## zinc-blende GaAs, gold substitutional on gallium (Au_{Ga}), charge 0, spin 1, about C3v symmetry
HSE06 results
remark: the ground state is unsure; sensitive to the k-mesh
net spin on all the As atoms: 1.44 electrons
net spin on all the Au atoms: 0.33 electrons
net spin on all the Ga atoms: 0.23 electrons